r²SCAN run on (101)-oriented CsV2OS2 surface [P4/mmm], terminated by VO over S finished: electron work function = 2.89 eV
r²SCAN run on (011)-oriented VAu2 surface [Immm], terminated by a half-occupied layer of V over Au finished: electron work function = 3.57 eV
r²SCAN run on (001)-oriented Li4Nd3Ge4 surface [Immm], terminated by 2 Li over Ge finished: electron work function = 3.29 eV
r²SCAN run on (001)-oriented Gd3Co2Ge4 surface [C2/m], terminated by Ge over Gd finished: electron work function = 4.18 eV
r²SCAN run on LaPd5 [P6/mmm], (10-11) surface, ending in half a plane of Pd over LaPd2 finished: electron work function = 4.00 eV
r²SCAN run on (010)-oriented MnFe5Al6 surface [Cmmm], terminated by Fe2Al2 over MnFeAl2 finished: electron work function = 4.59 eV
r²SCAN run on CoGe (cobalt monogermanide) [Pnma], (001) surface, terminated by Ge over Co finished: electron work function = 4.67 eV
r²SCAN run on (10-10)-oriented SrPdAs surface [P6_3/mmc], terminated by As (out of PdAs) over Pd (out of PdAs) and 2 Sr finished: electron work function = 4.74 eV
r²SCAN run on (021)-oriented V2Al5Ge5 surface [Cmcm], terminated by Al over Ge, Al and Ge finished: electron work function = 4.46 eV
r²SCAN run on (101)-oriented MgPt5P surface [P4/mmm], terminated by Pt over Pt and Pt finished: electron work function = 4.93 eV
r²SCAN run on Lu3SnC [Pm-3m], (110) surface, ending in half a plane of Lu over LuSnC finished: electron work function = 2.92 eV
r²SCAN run on (011)-oriented Cu3Nb(PO4)4 surface [Pm], terminated by 2 O over P finished: electron work function = 8.07 eV